DFT results

* BaCuN (C2/c, #15): r²SCAN+rVV10 calculated density 5.86 g cm⁻³, signed distance to the hull of all other phases (positive above) -30 meV atom⁻¹, cohesion energy 4.24 eV/atom
* ordered Cs0.5Li0.5H (P4/mmm, #123): r2SCAN calculated density 2.90 g cm⁻³, signed distance to the hull of all other phases (positive above) 178 meV atom⁻¹, cohesion energy 1.92 eV/atom
* HfCoP (Pnma, #62): PBEsol magnetic moment per atom 0.00 Bohr magnetons per atom
* Tl2BaF4 (I4/mmm, #139): r²SCAN+rVV10 formation energy per atom -2.88 eV/atom
* Ba3Al2Si2 (Immm, #71): PBE formation energy per atom -0.38 eV/atom
* cubic CeP2O7: r2SCAN calculated density 3.01 g cm⁻³, signed distance to the hull of all other phases (positive above) 8 meV atom⁻¹, cohesion energy 5.85 eV/atom
* zincblende BAs: HSE06+D3 formation energy per atom -0.14 eV/atom
* ThPt (Cmcm), (111) surface: r²SCAN+rVV10 specific surface energy 1.39 J/m2
* 20 µm, 4×10¹⁵ cm⁻³ doped 2H-SiC drift layer: VASP (mBJ) voltage at breakdown 2050 V, field at which the electron ionization coefficient α equals 10⁴ cm⁻¹ 2.09 MV/cm, electron drift velocity at the breakdown field 1.13 10⁷ cm/s, threshold energy for hole-initiated impact ionization 4.67 eV
* BaAu2O4 (Cmmm): HSE06 theoretical direct gap E_g^dir 3.34 eV
* ScNi3 (P63/mmc, #194): r2SCAN volume per atom 12.6 Å^3/atom
* Ruddlesden-Popper SrLa2Al2O7 (I4/mmm, #139), gap: HSE06, wavelength: 589, thickness: 500: r²SCAN with independent particles and HSE06's gap, at 589 nm n at 589 nm (for ħω < direct E_g) 1.98, Δn at 589 nm (for hν < direct E_g) 0.026